* Ti2PtPd (Cmmm): TM density of states within about 0.4 eV of the Fermi level 1.095 states/eV per atom
* rhombohedral Sb, Au at a substitutional site (Au_Sb), 3.12% Au: HSE12s density of states within about 0.4 eV of the Fermi level 0.234 states/eV per atom
* Al6CoRh2Ru3 (Immm, no. 71): HSE06 density of states within about 0.4 eV of the Fermi level 0.220 states/eV per atom
* RhIrMnTa (I-4m2, no. 119), neutral Ir-on-Mn antisite (Ir_Mn), 32-atom cell: HSE06 density of states within about 0.4 eV of the Fermi level 0.404 states/eV per atom, spin polarisation near the Fermi level -1.38 %, net spin moment of the cell 4.445 μB, largest spin moment on one atom 4.182 μB
* GaMnGe (P4/nmm, no. 129), Ge-site Al (Al_Ge), 1 in 8: r2SCAN+rVV10 (remark: doubtful: the cells may be in different spin or electronic states, so their differences needn't come from the stated change) density of states within about 0.4 eV of the Fermi level 0.427 states/eV per atom, spin polarisation near the Fermi level 13.26 %, net spin moment of the cell 19.04 μB, largest spin moment on one atom 2.704 μB
* Sn3YLa4 (I4/mcm, no. 140): PBEsol density of states within about 0.4 eV of the Fermi level 1.057 states/eV per atom, shear modulus (Hill average) 25.02 GPa, Young's modulus (Hill average) 65.25 GPa, elastic constant C11 112.1 GPa, elastic constant C12 39.02 GPa, elastic constant C13 31.79 GPa
* Cu4MgCaSr2P4 (C2/m, no. 12): r²SCAN density of states within about 0.4 eV of the Fermi level 0.103 states/eV per atom, energy of mixing from SrCaCu2P2 and SrMgCu2P2 in the P-3m1 structure 17.71 meV/atom
* Heusler NbCo2Al (Fm-3m), Ir substituting for Co, 1 in 16: HSEsol density of states within about 0.4 eV of the Fermi level 0.161 states/eV per atom, spin polarisation near the Fermi level 73.23 %, net spin moment of the cell 16 μB, largest spin moment on one atom 1.455 μB
* MgHfRhGa (F-43m): vdW-DF2 density of states within about 0.4 eV of the Fermi level 0.466 states/eV per atom
* Fe3Al (Fm-3m), As substituting for Fe (next to 8 Fe), 1 in 24: PBEsol density of states within about 0.4 eV of the Fermi level 1.111 states/eV per atom, spin polarisation near the Fermi level -16.07 %, net spin moment of the cell 40.36 μB, largest spin moment on one atom 2.432 μB
* La2PdZn4Ga3 (P-4m2): BEEF-vdW density of states within about 0.4 eV of the Fermi level 0.461 states/eV per atom
* PtCuAl6 (Pmmm), Au substituting for Pt, 25% Au: rSCAN (remark: doubtful: the k-mesh, or the interpolation on it, may be too coarse) density of states within about 0.4 eV of the Fermi level 0.338 states/eV per atom
* Zr4ScSe8 (R-3m, no. 166), neutral Zr vacancy (V_Zr) (site 2 of 2), 26-atom cell: GFN1-xTB (tight binding) (remark: doubtful: it relaxed to a cell whose proportions differ from the given one's by over 8%) density of states within about 0.4 eV of the Fermi level 2.266 states/eV per atom
* LaMg6Ca (P-6m2, no. 187), Mg-site Ag (Ag_Mg) (site 1 of 2), 1 in 36: PBEsol density of states within about 0.4 eV of the Fermi level 0.739 states/eV per atom
* NiAs-type CuSn: BEEF-vdW density of states within about 0.4 eV of the Fermi level 0.375 states/eV per atom
* Hf3Si2 (P4/mbm, no. 127), Hf-site Ru (Ru_Hf) (4-fold site), 1 in 24: HSE06 density of states within about 0.4 eV of the Fermi level 0.465 states/eV per atom
* Cu3Au-type Ir3V, vanadium-site Au (Au_V), 1 in 8: PBEsol density of states within about 0.4 eV of the Fermi level 0.711 states/eV per atom
* Bi2Ag2Ba (Cmme, no. 67), Bi-site Au (Au_Bi) (5-fold site), 1 in 12: mBEEF (remark: doubtful) density of states within about 0.4 eV of the Fermi level 0.270 states/eV per atom
* Sn3AlCu4La2 (C222, no. 21): HSE06 density of states within about 0.4 eV of the Fermi level 0.321 states/eV per atom
* Al3MoTi4 (P4/mmm, no. 123): r2SCAN+D3(BJ)-ATM density of states within about 0.4 eV of the Fermi level 0.760 states/eV per atom
* Ti5Si (Cmmm, no. 65): r²SCAN density of states within about 0.4 eV of the Fermi level 1.149 states/eV per atom
* rock-salt InP (Fm-3m), Y substituting for In, 1 in 16: HSE06 density of states within about 0.4 eV of the Fermi level 0.393 states/eV per atom
* Zr4CO (Pnc2, no. 30), neutral Zr vacancy (V_Zr) (next to 1 C and 2 O), 24-atom cell: HSE06 density of states within about 0.4 eV of the Fermi level 0.501 states/eV per atom
* TiZrSeTe3 (Pm, no. 6), Ti-site Fe (Fe_Ti), 25% Fe: MS1 density of states within about 0.4 eV of the Fermi level 0.359 states/eV per atom, spin polarisation near the Fermi level 11.98 %, net spin moment of the cell 2.583 μB, largest spin moment on one atom 2.716 μB